With r²SCAN, we obtain for Bi$_3$W$_2$AsO$_{12}$ (P1) a lattice thermal conductivity along the most conductive direction at 300 K (BTE, r2SCAN) of 2.56 W/m·K.

Calculations on Sn$_3$Te$_4$ (Cmmm) (temperature: 300) with r²SCAN (remark: without scattering by electrons; metallic, and in good metals electrons carry most of the heat; the lattice part leaves out scattering by electrons, so may be too high) yield a lattice thermal conductivity along the most conductive direction at 300 K (BTE, r2SCAN) of 1.37 W/m·K, an isotopically pure average lattice thermal conductivity at 300 K (r2SCAN, BTE) of 1.12 W/m·K, a lattice thermal conductivity κ$_a$ at 300 K from r2SCAN BTE calculations of 0.90 W/m·K, a lattice thermal conductivity along the b axis at 300 K (BTE, r2SCAN) of 1.07 W/m·K and a phonon thermal conductivity along the c axis at 300 K from r2SCAN Boltzmann transport calculations of 1.37 W/m·K.

With r²SCAN, we obtain for BaSiO3 (P21/c) a lattice thermal conductivity along the most conductive direction at 300 K (BTE, r2SCAN) of 1.87 W/m·K.

Calculations on Zn$_2$Si$_2$SbP$_3$ (C2) with r²SCAN yield a lattice thermal conductivity along the most conductive direction at 300 K (BTE, r2SCAN) of 20.60 W/m·K.

Calculations on Cu$_2$ZnSiSe$_3$S (Cm) with r²SCAN yield a lattice thermal conductivity along the most conductive direction at 300 K (BTE, r2SCAN) of 5.40 W/m·K.

With r²SCAN, we obtain for BiGa$_2$Al(BO$_3$)$_4$ (C2) a lattice thermal conductivity along the most conductive direction at 300 K (BTE, r2SCAN) of 6.33 W/m·K.

Calculations on Ba$_3$Ca$_2$Si$_2$N$_6$ (C2/c) with r²SCAN yield a lattice thermal conductivity along the most conductive direction at 300 K (BTE, r2SCAN) of 2.91 W/m·K.

Calculations on Bi$_3$ScS$_6$ (P2$_1$/m) (temperature: 300) with r2SCAN+rVV10 yield a lattice thermal conductivity along the most conductive direction at 300 K (BTE, r2SCAN) of 1.94 W/m·K, an isotopically pure average lattice thermal conductivity at 300 K (r2SCAN, BTE) of 1.23 W/m·K, a 4ph scattering rate Γ$_{4ph}$ normalised by the total rate for heat-carrying modes at 300 K (BTE with r2SCAN force constants) of 10.6 %, a phonon MFP at 50% of cumulative κ$_L$ at 300 K from the Boltzmann transport equation with r2SCAN of 8.2 nm, a lattice thermal conductivity κ$_a$ at 300 K from r2SCAN BTE calculations of 0.63 W/m·K and a lattice thermal conductivity along the b axis at 300 K (BTE, r2SCAN) of 1.94 W/m·K.

Calculations on ZnIn$_2$GeN$_4$ (I$\bar{4}$2m) with r²SCAN yield a lattice thermal conductivity along the most conductive direction at 300 K (BTE, r2SCAN) of 38.94 W/m·K.

With r²SCAN, we obtain for CaSeO3 (Pnma) a lattice thermal conductivity along the most conductive direction at 300 K (BTE, r2SCAN) of 5.24 W/m·K.

Calculations on TiSnTe$_4$ (Cmc2$_1$) with r2SCAN+rVV10 yield a lattice thermal conductivity along the most conductive direction at 300 K (BTE, r2SCAN) of 3.77 W/m·K.

Calculations on TbBiO3 (R3c) with r²SCAN yield a lattice thermal conductivity along the most conductive direction at 300 K (BTE, r2SCAN) of 3.50 W/m·K.

With r²SCAN, we obtain for In$_2$GeS (I$\bar{4}$2d) a lattice thermal conductivity along the most conductive direction at 300 K (BTE, r2SCAN) of 8.14 W/m·K.

Calculations on CaBe$_2$As$_2$ (P$\bar{3}$m1) with r²SCAN yield a lattice thermal conductivity along the most conductive direction at 300 K (BTE, r2SCAN) of 31.12 W/m·K and an increase in κ$_L$ from natural abundance to isotopically pure at 300 K in r2SCAN of 1.5 %.

Calculations on Sr$_3$Ir(CN)$_3$ (P6$_3$/m) with r²SCAN yield a lattice thermal conductivity along the most conductive direction at 300 K (BTE, r2SCAN) of 3.20 W/m·K.

Calculations on GdSbTe$_3$ (Pnma) (temperature: 300) with r2SCAN+rVV10 (remark: without scattering by spins) yield a lattice thermal conductivity along the most conductive direction at 300 K (BTE, r2SCAN) of 1.75 W/m·K, an isotopically pure average lattice thermal conductivity at 300 K (r2SCAN, BTE) of 1.14 W/m·K, a lattice thermal conductivity κ$_a$ at 300 K from r2SCAN BTE calculations of 0.68 W/m·K, a lattice thermal conductivity along the b axis at 300 K (BTE, r2SCAN) of 1.75 W/m·K and a phonon thermal conductivity along the c axis at 300 K from r2SCAN Boltzmann transport calculations of 0.96 W/m·K.